Simulation summary

formula & space group & functional & density of states within about 0.2 eV of the Fermi energy [states/eV per atom] & avg. Fermi velocity vF [10⁵ m/s] & spin polarization P close to the Fermi level [%] & largest local spin magnetic moment μ_spin [Bohr magnetons] \\
\hline
VSe2 & P-3m1 & vdW-DF-cx & 0.693 & 3.172 & 0.49 & 0.443 \\